{"compound": "Cl₆SrTlY", "space_group": "No. 163", "method": "r²SCAN shifted to the HSE06 gap + SOC", "n(0)": 1.74, "electronic contribution to the dielectric constant": 3.02, "real refractive index (589 nm)": 1.77, "birefringence Δn at long wavelengths": 0.024, "optical anisotropy Δn (589 nm)": 0.025, "Abbe value": 31}
{"compound": "Bi₃CuZr₅", "space_group": "No. 193", "method": "r2SCAN", "product of resistivity and electron mean free path along the least favourable axis [×10⁻¹⁶ Ω m²]": 42.2}
{"compound": "Cl₄CoCsTl", "space_group": "No. 11", "method": "r²SCAN+U+rVV10", "hole band mass in a direction inclined at 8° to [100] [m₀]": 1.0, "mh* (8° from c*) [m₀]": 2.1, "mh* (∥ b) [m₀]": 5.6}
{"compound": "I₆PbTh", "space_group": "No. 163", "method": "r²SCAN+rVV10", "effective mass of holes in the a–b plane [m₀]": 0.72, "hole effective mass along the c axis [m₀]": 0.58}